Simulation summary

Crystal; System; Functional; Remark; Result
SiCl2N(C(CH3)(NCH3))(CH3) adsorbed on Co/Si-terminated CoSi2(110); -; r²SCAN+rVV10//rev-vdW-DF2; the same calculation in rev-vdW-DF2 missed its lab check; ΔE_f (references: CH4(g), NH3(g), SiH4(g), HCl(g), H2(g)) 0.43 eV
interstitial O in amorphous In-Ga-Zn oxide (In:Ga:Zn = 4:1:1); at a site where it rests at charge 0 as a peroxide ion, with O bonded to Ga at 2.00 Å, In at 2.26 Å, Zn at 2.30 Å, and O bonded to Zn at 1.99 Å, Ga at 2.03 Å, In at 2.28 Å, Fermi level at the conduction band minimum, against ½O2; r²SCAN; "a learned potential made the glass; not checked against measurements, and a related check on crystals missed; one site in one model; includes a lasting rearrangement of the glass"; "E_form, charge state 0 1.01 eV; E_form, charge state -2 -0.70 eV"
O vacancy near the interface of amorphous Al2O3 on monolayer MoS2; in a-Al2O3, 3.8 Å from interface 2, site bonded to 3 Al, E_F at the monolayer MoS2 VBM, referenced to molecular O2; HSE06+D3(BJ); "one site in one model; a nearby site is lower; a lower state of another sort isn't counted; not converged with the cell's size; a lower structure may be missing; not checked against measurements"; E_form(q = +2) 2.11 eV
NiCl* on Al/Ni-terminated NiAl(110) precovered with 12.8 Al*/nm²; 0.94 nm² of surface per periodic cell; rev-vdW-DF2; this method missed its lab check on clean surfaces; "formation energy (reference species: Ni(s), HCl(g), H2(g)) -1.55 eV; weakening of adsorption relative to the clean surface (positive if weaker) -1.07 eV"
H interstitial near the interface of fully strained Al0.5Ga0.5N on GaN(0001); 5.3 Å into the GaN from interface 1, the Ga face, (0001), of GaN against Al0.5Ga0.5N, bonded to 1 N at charge +1, bonded to 3 Ga at charge -1, Fermi level at the VBM of GaN, against H2 molecules; r²SCAN; "one site in one model; not checked against measurements"; E_form(q = -1) 4.43 eV
CH2 adsorbed on Rh(111) precovered with 1.9 acac per nm²; 1.57 nm² cell, acac: acetylacetonate; r²SCAN+rVV10//rev-vdW-DF2; "the same calculation in rev-vdW-DF2 missed its lab check on clean surfaces; the slab's lower magnetic state isn't used"; formation energy (reference species: CH4(g), H2(g)) 0.74 eV
CHCCHCC* on Al/Ir-terminated IrAl(110) precovered with 15.6 Al*/nm²; 1.02 nm² of surface per periodic cell; r²SCAN+rVV10//rev-vdW-DF2; "the same calculation in rev-vdW-DF2 missed its lab check on clean surfaces; the surface itself rearranges"; "formation energy (reference species: CH4(g), H2(g)) 7.90 eV; weakening of adsorption relative to the clean surface (positive if weaker) 0.32 eV"
Ga-site vacancy close to the Al2SiO5/GaN(0001) interface; GaN/Al2SiO5, Ga-polar (0001) GaN at interface 1, 6.1 Å into GaN, 4×N coordination, E_F at VBM of GaN, against α-Ga; r²SCAN; "one site in one model; the defect moves or rebonds away from this site; not converged with the cell's size; not checked against measurements"; "E_form(q = +4) 7.35 eV; E_form(q = +3) 6.95 eV"
H_O (one H on an O site) in amorphous SnO2; site average, E_F at the conduction-band edge, referenced to ½O2 and ½H2; r²SCAN; "a learned potential made the glass; not checked against measurements"; E_form, charge state +1 2.53 eV
Ni(CO)3 adsorbed on Ni(111); -; RPBE//rev-vdW-DF2; "the same calculation in rev-vdW-DF2 missed its lab check; some starts fell apart, so it may be short-lived"; energy of formation from Ni(s), CH4(g), H2O(g) and H2(g) 5.20 eV
interstitial O near the a-Al2O3/a-In3GaZn2O8 interface; 7.3 Å into the amorphous In3GaZn2O8 from interface 2, bonded to 1 In + 1 O + 1 Zn at charge +2, bonded to 2 In + 2 Zn at charge -2, Fermi level at the VBM of amorphous In3GaZn2O8, against O2 molecules; HISS; "one site in one model; not checked against measurements"; "E_form(q = +1) -1.09 eV; E_form(q = 0) 0.47 eV; E_form(q = -1) 3.03 eV; E_form(q = -2) 5.02 eV"
V_O defect in the interface region of a-La2O3 on a-HfO2; 2.3 Å inside amorphous La2O3 from interface 1, site with 4 bonds to La, E_F set at E_V of amorphous La2O3, exchange with O2 molecules; r²SCAN; "one site in one model; includes a wider rearrangement of the stack; not checked against measurements"; E_form(q = +1) 3.07 eV
SiH3SiHSiH3 adsorbed on Ni/Si-terminated NiSi(111) precovered with 1.9 Me-amd per nm²; 1.54 nm² cell, Me-amd: N,N'-dimethylacetamidinate; r²SCAN+rVV10//rev-vdW-DF2; "the same calculation in rev-vdW-DF2 missed its lab check on clean surfaces; the layer rearranges into a higher form than its reference, and a lower one may exist; the search may have missed a lower arrangement of the layer"; formation energy (reference species: SiH4(g), H2(g)) -0.96 eV
Ni(CH2CHCH)Cp adsorbed on Al-terminated Ni2Al3(10-11); -; RPBE//rev-vdW-DF2; "the same calculation in rev-vdW-DF2 missed its lab check; some starts fell apart, so it may be short-lived"; formation energy (reference species: Ni(s), CH4(g), H2(g)) 8.82 eV
COOH on O/Ru(0001) at an O precoverage of 5.9 atoms/nm²; 1.02 nm² of surface per periodic cell; RPBE//rev-vdW-DF2; the same calculation in rev-vdW-DF2 missed its lab check on clean surfaces; "formation energy w.r.t. H2O(g) + CH4(g) + H2(g) 2.24 eV; weakening of adsorption relative to the clean surface (positive if weaker) 0.37 eV"
V_O defect in the interface region of a-La2O3 on a-SiO2; 1.8 Å inside amorphous La2O3 from interface 1, site with 4 bonds to La, E_F set at E_V of amorphous La2O3, exchange with O2 molecules; HSE; "one site in one model; a nearby site is lower; a lower state of another sort isn't counted; not checked against measurements"; E_form(q = +1) 2.21 eV
MeCp-precovered Ir(111) (1.9 ligands/nm²) with adsorbed OOH; 1.61 nm² of surface per periodic cell; rev-vdW-DF2; "this method missed its lab check on clean surfaces; an adsorbed state may be short-lived"; formation energy (reference species: H2O(g), H2(g)) 2.92 eV
interstitial O near the GeO2/Ge(001) interface; 1.2 Å into Ge from interface 1, q=0 bonding 2 Ge, q=-2 bonding 2 Ge, E_F at VBM(Ge), O2 molecule reservoir; r²SCAN; "one site in one model; its rebonding leaves an atom further out short of a bond; not converged with the cell's size; its depth differs with its charge; not checked against measurements"; E_form(q = -2) -0.88 eV
atomic Si adsorbed on Si-terminated tetragonal WSi2(112) precovered with 14.5 O per nm²; 1.24 nm² of surface per periodic cell; rev-vdW-DF2; "this method missed its lab check on clean surfaces; the surface itself rearranges; the layer rearranges into a lower form than its reference; may include a further rebuilding of the surface"; "formation energy (reference species: SiH4(g), H2(g)) -0.62 eV; weakening of adsorption relative to the clean surface (positive if weaker) -0.46 eV"
Pt(CH3)2Cp adsorbed on Pt(111); -; optB88-vdW//rev-vdW-DF2; "the same calculation in rev-vdW-DF2 missed its lab check; an adsorbate's ring lies on the surface, and has nearly left its metal"; formation energy (reference species: Pt(s), CH4(g), H2(g)) 5.70 eV
an O vacancy in amorphous In-W-Zn oxide (In:W:Zn = 3:1:2); mean over 3 sites with 2 In + 1 Zn around the O site, Fermi level at the conduction band minimum, against ½O2; HSE; "a learned potential made the glass; not checked against measurements; single trapped electrons weren't searched, and may be lower in hybrids; some of its traps are shallow in r2SCAN, and may ionise in a larger cell; at some sites another trap is over 1 eV lower"; E_form, charge state 0 2.94 eV
SiI2OCH(CH3)2 on the Si/Ti-terminated C54 TiSi2(131) surface (a < b < c setting); -; optB88-vdW//rev-vdW-DF2; "the same calculation in rev-vdW-DF2 missed its lab check; some starts fell apart, so it may be short-lived"; ΔE_f (references: CH4(g), H2O(g), SiH4(g), HI(g), H2(g)) -3.07 eV
interstitial Ga near the a-HfO2/a-In3GaZn2O8 interface; 0.1 Å into the amorphous HfO2 from interface 2, bonded to 5 O at charge +3, Fermi level at the VBM of amorphous In3GaZn2O8, against α-Ga; r²SCAN; "one site in one model; includes a wider rearrangement of the stack; not converged with the cell's size; not checked against measurements"; E_form(q = +3) -5.78 eV
O interstitial near the interface of noncrystalline SiO2 on noncrystalline InGaZnO4 (model 2); within amorphous InGaZnO4, 5.2 Å off interface 2, attached to 1 O in charge state q = +2, to 1 Si and 2 Zn in charge state q = -2, electron chemical potential at the VBM of a-InGaZnO4, O2 molecules as reference; HSE; "one site in one model; the defect moves or rebonds away from this site; not checked against measurements"; E_form(q = 0) 1.25 eV